[PBEsol, quasi-harmonic to first order] tetragonal CaPtSi₃ in No. 107: mean linear thermal expansion at 300 K by PBEsol = 10.6 10⁻⁶/K, mean linear thermal expansion from 300 to 1000 K by PBEsol = 11.5 10⁻⁶/K, mean Grüneisen parameter at 300 K by PBEsol = 1.61, thermal pressure coefficient at 300 K by PBEsol = 3.46 MPa/K
[PBEsol, quasi-harmonic to first order] rhombohedral LuUC₂ in No. 166: mean linear thermal expansion at 300 K by PBEsol = 5.2 10⁻⁶/K, mean linear thermal expansion from 300 to 1000 K by PBEsol = 5.9 10⁻⁶/K, mean Grüneisen parameter at 300 K by PBEsol = 1.08, thermal pressure coefficient at 300 K by PBEsol = 2.70 MPa/K
[PBEsol, quasi-harmonic to first order] tetragonal SrCaTl₁₄ in No. 99: mean linear thermal expansion at 300 K by PBEsol = 31.8 10⁻⁶/K, mean Grüneisen parameter at 300 K by PBEsol = 2.32, thermal pressure coefficient at 300 K by PBEsol = 3.41 MPa/K
[PBEsol, quasi-harmonic to first order] tetragonal perovskite SrNbO₃ in No. 140: mean linear thermal expansion at 300 K by PBEsol = 9.3 10⁻⁶/K, mean linear thermal expansion from 300 to 1000 K by PBEsol = 10.4 10⁻⁶/K, mean Grüneisen parameter at 300 K by PBEsol = 1.84
[PBEsol, quasi-harmonic to first order] beta-ThSi₂: mean linear thermal expansion at 300 K by PBEsol = 10.6 10⁻⁶/K, mean linear thermal expansion from 300 to 1000 K by PBEsol = 11.5 10⁻⁶/K, mean Grüneisen parameter at 300 K by PBEsol = 1.93
[PBEsol, quasi-harmonic to first order] orthorhombic YbAg₂ in No. 74: mean linear thermal expansion at 300 K by PBEsol = 15.7 10⁻⁶/K, mean linear thermal expansion from 300 to 1000 K by PBEsol = 16.1 10⁻⁶/K, mean Grüneisen parameter at 300 K by PBEsol = 1.55, thermal pressure coefficient at 300 K by PBEsol = 3.00 MPa/K
[PBEsol, quasi-harmonic to first order] monoclinic Tm₂Cd₄Zn₃ in No. 12: mean linear thermal expansion at 300 K by PBEsol = 18.3 10⁻⁶/K, mean Grüneisen parameter at 300 K by PBEsol = 1.92, thermal pressure coefficient at 300 K by PBEsol = 4.06 MPa/K
[PBEsol, quasi-harmonic to first order] rhombohedral PmInTe₂ in No. 166: mean linear thermal expansion at 300 K by PBEsol = 20.3 10⁻⁶/K, mean Grüneisen parameter at 300 K by PBEsol = 1.51
[PBEsol, quasi-harmonic to first order] tetragonal Ir₅Zn₂GeB₂ in No. 127: mean linear thermal expansion at 300 K by PBEsol = 9.2 10⁻⁶/K, mean linear thermal expansion from 300 to 1000 K by PBEsol = 9.8 10⁻⁶/K, mean Grüneisen parameter at 300 K by PBEsol = 2.45, thermal pressure coefficient at 300 K by PBEsol = 7.19 MPa/K
[PBEsol, quasi-harmonic to first order] zinc-blende ZnSe in F-43m: mean linear thermal expansion at 300 K by PBEsol = 7.4 10⁻⁶/K, mean linear thermal expansion from 300 to 1000 K by PBEsol = 8.0 10⁻⁶/K, mean Grüneisen parameter at 300 K by PBEsol = 0.82; vs experimental value: linear thermal expansion coefficient = 7.2 10⁻⁶/K (sphalerite), Grüneisen parameter = 0 (zincblende, low-temperature limit, from thermal expansion)
[PBEsol, quasi-harmonic to first order] cubic Ni₃Ga₄Al₃ in No. 229: mean linear thermal expansion at 300 K by PBEsol = 12.0 10⁻⁶/K, mean linear thermal expansion from 300 to 1000 K by PBEsol = 12.8 10⁻⁶/K, mean Grüneisen parameter at 300 K by PBEsol = 1.60, thermal pressure coefficient at 300 K by PBEsol = 4.29 MPa/K
[PBEsol, quasi-harmonic to first order] Ni5Ga3 in Cmmm: mean linear thermal expansion at 300 K by PBEsol = 12.7 10⁻⁶/K, mean linear thermal expansion from 300 to 1000 K by PBEsol = 13.4 10⁻⁶/K, mean Grüneisen parameter at 300 K by PBEsol = 2.06, thermal pressure coefficient at 300 K by PBEsol = 7.01 MPa/K
[PBEsol, quasi-harmonic to first order] Ti2BC in P-3m1: mean linear thermal expansion at 300 K by PBEsol = 4.9 10⁻⁶/K, mean linear thermal expansion from 300 to 1000 K by PBEsol = 6.5 10⁻⁶/K, mean Grüneisen parameter at 300 K by PBEsol = 1.00
[PBEsol, quasi-harmonic to first order] tetragonal NaDyPb₂ in No. 123: mean linear thermal expansion at 300 K by PBEsol = 23.7 10⁻⁶/K, mean Grüneisen parameter at 300 K by PBEsol = 1.67
[PBEsol, quasi-harmonic to first order] monoclinic TiRh₆Ir₃ in No. 12: mean linear thermal expansion at 300 K by PBEsol = 7.7 10⁻⁶/K, mean linear thermal expansion from 300 to 1000 K by PBEsol = 8.2 10⁻⁶/K, mean Grüneisen parameter at 300 K by PBEsol = 2.38, thermal pressure coefficient at 300 K by PBEsol = 6.95 MPa/K
[PBEsol, quasi-harmonic to first order] TiB in Cmcm: mean linear thermal expansion at 300 K by PBEsol = 5.8 10⁻⁶/K, mean linear thermal expansion from 300 to 1000 K by PBEsol = 7.4 10⁻⁶/K, mean Grüneisen parameter at 300 K by PBEsol = 1.29; vs experimental value: TiB (Pnma): linear thermal expansion coefficient = 8.6 10⁻⁶/K
[PBEsol, quasi-harmonic to first order] orthorhombic LuNiB₄ in No. 65: mean linear thermal expansion at 300 K by PBEsol = 7.4 10⁻⁶/K, mean linear thermal expansion from 300 to 1000 K by PBEsol = 9.3 10⁻⁶/K, mean Grüneisen parameter at 300 K by PBEsol = 1.49, thermal pressure coefficient at 300 K by PBEsol = 4.59 MPa/K
[PBEsol, quasi-harmonic to first order] antiperovskite Nd₃InN: mean linear thermal expansion at 300 K by PBEsol = 8.0 10⁻⁶/K, mean linear thermal expansion from 300 to 1000 K by PBEsol = 8.5 10⁻⁶/K, mean Grüneisen parameter at 300 K by PBEsol = 1.22, thermal pressure coefficient at 300 K by PBEsol = 1.95 MPa/K
[PBEsol, quasi-harmonic to first order] rhombohedral PrCoO₃ in No. 167: mean linear thermal expansion at 300 K by PBEsol = 10.3 10⁻⁶/K, mean linear thermal expansion from 300 to 1000 K by PBEsol = 12.1 10⁻⁶/K, mean Grüneisen parameter at 300 K by PBEsol = 1.97, thermal pressure coefficient at 300 K by PBEsol = 6.24 MPa/K
[PBEsol, quasi-harmonic to first order] hexagonal DyNbN₂ in No. 194: mean linear thermal expansion at 300 K by PBEsol = 5.3 10⁻⁶/K, mean linear thermal expansion from 300 to 1000 K by PBEsol = 6.4 10⁻⁶/K, mean Grüneisen parameter at 300 K by PBEsol = 1.50
[PBEsol, quasi-harmonic to first order] hexagonal Lu₂SnC in No. 194: mean linear thermal expansion at 300 K by PBEsol = 10.4 10⁻⁶/K, mean linear thermal expansion from 300 to 1000 K by PBEsol = 10.9 10⁻⁶/K, mean Grüneisen parameter at 300 K by PBEsol = 1.49, thermal pressure coefficient at 300 K by PBEsol = 2.82 MPa/K
[PBEsol, quasi-harmonic to first order] orthorhombic Hf₂Ti₄CN in No. 71: mean linear thermal expansion at 300 K by PBEsol = 5.9 10⁻⁶/K, mean linear thermal expansion from 300 to 1000 K by PBEsol = 6.7 10⁻⁶/K, mean Grüneisen parameter at 300 K by PBEsol = 1.09
[PBEsol, quasi-harmonic to first order] Pd3Pb2Se2 in R-3m: mean linear thermal expansion at 300 K by PBEsol = 16.7 10⁻⁶/K, mean linear thermal expansion from 300 to 1000 K by PBEsol = 16.7 10⁻⁶/K, mean Grüneisen parameter at 300 K by PBEsol = 1.73
[PBEsol, quasi-harmonic to first order] hexagonal Zr₅HgBi₃ in No. 193: mean linear thermal expansion at 300 K by PBEsol = 10.3 10⁻⁶/K, mean linear thermal expansion from 300 to 1000 K by PBEsol = 10.7 10⁻⁶/K, mean Grüneisen parameter at 300 K by PBEsol = 1.87, thermal pressure coefficient at 300 K by PBEsol = 3.40 MPa/K
[PBEsol, quasi-harmonic to first order] cubic TmHg₂Zn in No. 225: mean linear thermal expansion at 300 K by PBEsol = 20.7 10⁻⁶/K, mean Grüneisen parameter at 300 K by PBEsol = 2.48, thermal pressure coefficient at 300 K by PBEsol = 5.05 MPa/K
[PBEsol, quasi-harmonic to first order] trigonal MgTi₂CN₂ in No. 164: mean linear thermal expansion at 300 K by PBEsol = 8.5 10⁻⁶/K, mean linear thermal expansion from 300 to 1000 K by PBEsol = 10.3 10⁻⁶/K, mean Grüneisen parameter at 300 K by PBEsol = 1.85, thermal pressure coefficient at 300 K by PBEsol = 5.62 MPa/K
[PBEsol, quasi-harmonic to first order] NaBa2BiO in P4/mmm: mean linear thermal expansion at 300 K by PBEsol = 20.8 10⁻⁶/K, mean Grüneisen parameter at 300 K by PBEsol = 1.76
[PBEsol, quasi-harmonic to first order] orthorhombic ThCr₂B₆ in No. 71: mean linear thermal expansion at 300 K by PBEsol = 5.4 10⁻⁶/K, mean linear thermal expansion from 300 to 1000 K by PBEsol = 7.4 10⁻⁶/K, mean Grüneisen parameter at 300 K by PBEsol = 1.42, thermal pressure coefficient at 300 K by PBEsol = 4.09 MPa/K
[PBEsol, quasi-harmonic to first order] tetragonal BaAu₂Si₂ in No. 139: mean linear thermal expansion at 300 K by PBEsol = 16.4 10⁻⁶/K, mean linear thermal expansion from 300 to 1000 K by PBEsol = 17.0 10⁻⁶/K, mean Grüneisen parameter at 300 K by PBEsol = 2.27, thermal pressure coefficient at 300 K by PBEsol = 4.35 MPa/K
[PBEsol, quasi-harmonic to first order] hexagonal Ti₃Mo₂Si₃C in No. 193: mean linear thermal expansion at 300 K by PBEsol = 6.5 10⁻⁶/K, mean linear thermal expansion from 300 to 1000 K by PBEsol = 7.4 10⁻⁶/K, mean Grüneisen parameter at 300 K by PBEsol = 1.49, thermal pressure coefficient at 300 K by PBEsol = 3.90 MPa/K
[PBEsol, quasi-harmonic to first order] ScMoB2 in Pnma: mean linear thermal expansion at 300 K by PBEsol = 6.0 10⁻⁶/K, mean linear thermal expansion from 300 to 1000 K by PBEsol = 7.3 10⁻⁶/K, mean Grüneisen parameter at 300 K by PBEsol = 1.33, thermal pressure coefficient at 300 K by PBEsol = 3.54 MPa/K
[PBEsol, quasi-harmonic to first order] V-phase Sc₂AlSi₂: mean linear thermal expansion at 300 K by PBEsol = 10.5 10⁻⁶/K, mean linear thermal expansion from 300 to 1000 K by PBEsol = 11.6 10⁻⁶/K, mean Grüneisen parameter at 300 K by PBEsol = 1.55, thermal pressure coefficient at 300 K by PBEsol = 3.33 MPa/K